Simulation summary

Crystal; Space group; Functional; Position of the lowest unoccupied 4f level (r2SCAN+U) [eV]; top of the occupied 4f states (r2SCAN+U) [eV]
Eu2SiS4; P21/m; r²SCAN+U, with Eu²⁺ and U = 5 eV; 10.6; 0.4